Calculated properties

When Si_W+V_Se defect complex in free-standing 2H-WSe₂ single layer is calculated with r2SCAN+rVV10 (remark: not checked against measurements), the formation energy when neutral (from diamond-structure Si, bcc W and solid Se) is 4.93 eV. When the aqueous reaction SiF₃-N(SiH₃)₂ + HF₂⁻ (Si–N scission, SiN_x cluster model) (1 M etchant, 6 more waters treated explicitly, associative channel) is calculated with ωB97M-V/SMD//B3LYP-D4 (remark: this method missed its lab check; no saddle was found, so a constrained structure stands in for it), the activation free energy from the separated reactants to the first transition state (Si–F bond formation) at 25 °C is 38.2 kJ mol⁻¹. We ran rev-vdW-DF2 on Rh(EtCp)(CO)2 adsorbed on Rh(111) precovered with 5.7 NH per nm² (cell cross-section 1.57 nm^2) and found that its shortest bond between an Rh atom of the adsorbate and an Rh atom of the surface is 2.70 Å, its shortest C–Rh bond length between adsorbate and surface is 1.94 Å, its maximum C–C bond distance in the adsorbate is 1.53 Å, its max. Rh-C bond length (adsorbate) is 2.33 Å and its C–O bond distance in the adsorbate is 1.19 Å. When one N2 molecule in amorphous Ga2O3 (at one cell's bottleneck, in a ring of 5 Ga and 5 O atoms, centred 1.44 Å from the nearest atom of the undisturbed glass, closest contact N to Ga 2.26 Å) is calculated with transition-state theory on r2SCAN+rVV10 (remark: not checked against measurements; a learned potential made the glass; bonds of the glass change; for the intact gas, which may also react with the glass; a lower path may be missing; uncertain by an order of magnitude or more; a real film may be far more permeable), the log10 permeability coefficient (mol m⁻¹ s⁻¹ Pa⁻¹) for that cell at 25 °C, dilute gas is -81.5, the log10 permeability coefficient (mol m⁻¹ s⁻¹ Pa⁻¹) for that cell at 200 °C, dilute gas is -57.2 and the log10 permeability coefficient (mol m⁻¹ s⁻¹ Pa⁻¹) for that cell at 400 °C, dilute gas is -44.8.